Hf2NZn (R-3m), +2.4% biaxial (0001) strain at constant perpendicular cell length; HSE06 (remark: doubtful); mean Fermi velocity: 6.146 10⁵ m/s
Ca3GaO (Pm-3m); r2SCAN; density of states within about 0.2 eV of the Fermi level: 0.659 states/eV per atom; Drude plasma energy (mean over directions): 3.755 eV; resistivity times mean free path, ρλ (mean over directions): 15.30 10⁻¹⁶ Ω m²
ZnMoN2 (P63/mmc); PBEsol+U; calculated band gap: 0.49 eV
Li2Se4SnTh (P2/m), -1% biaxial strain parallel to (001); PBEsol; lowest optical phonon at the zone centre (negative if imaginary): 37.40 cm⁻¹
Bi2PtSr (Cmmm); HISS; calculated band gap: 0.00 eV
FePd2Cu (Fmmm); HSE06; calculated band gap: 0.00 eV
AlLiSe4Si (I-4); PET-OMat-S (machine-learned potential); shear modulus (Hill average): 17.35 GPa; Young's modulus (Hill average): 42.71 GPa; elastic constant C11: 42.52 GPa; elastic constant C12: 9.91 GPa; elastic constant C13: 23.45 GPa; elastic constant C33: 43.91 GPa
TiNb2Al2 (P4/mbm), on the lattice of TiMo2Al2; r2SCAN; density of states within about 0.2 eV of the Fermi level: 0.688 states/eV per atom
Cs2SrMgBi2 (P-4m2); r2SCAN; lattice constant a: 5.402 Å; lattice constant c: 9.144 Å; density: 4.952 g/cm³; mean distance to the nearest neighbour: 3.519 Å
H2Li2OS (Pmn2_1); PBEsol (remark: without LO-TO splitting); highest zone-center phonon frequency: 3576 cm⁻¹
CoGaLa2O6 (R-3); HSE06; formation energy: -2.65 eV per atom
AgAuCaY (F-43m); rev-vdW-DF2; volume: 23.2 Å³ per atom
Br6CrMg (R-3); HSE06; calculated band gap: 0.00 eV
RuTa2 (P4/mmm); HSE06 (remark: doubtful: it includes the strain energy of another functional's geometry); energy relative to the I4/mmm structure: 21.36 meV/atom
Co2Cu3NiSn6 (R-3); HISS; volume: 17.4 Å³ per atom
AgGeP3Si (Cm); optB88-vdW; volume: 21.0 Å³ per atom
LaO8V2Y (I-4); r2SCAN0; calculated band gap: 5.65 eV
AsCaLi (I4/mmm); LDA; density of states within about 0.2 eV of the Fermi level: 0.187 states/eV per atom
BePRb (P-6m2); PBEsol; volume: 21.8 Å³ per atom
K2PbTe4Zr (P2/m); AM05 (remark: without LO-TO splitting); highest zone-center phonon frequency: 161 cm⁻¹
NbO8Si2Y (I-4m2); PBEsol; long-wavelength refractive index (mean over directions): 2.122; birefringence (extraordinary less ordinary index): 0.089
InAl3Ga2N6 (Cm); HSEsol; calculated band gap: 3.68 eV
IrNi3 (Pm-3m); r2SCAN (remark: doubtful); mean Fermi velocity: 2.574 10⁵ m/s
In2Mg6Pd (P-62m); HSE06; density of states within about 0.2 eV of the Fermi level: 0.303 states/eV per atom